Computed values

Zr3ClF5, nanosheet
functional: PET-MAD-S 1.6+D3(BJ) (machine-learned potential)
remark: doubtful: the cell and its end members may not have kept one structure
energy of mixing from ZrCl2 and ZrF2 as such sheets: -20.02 meV/atom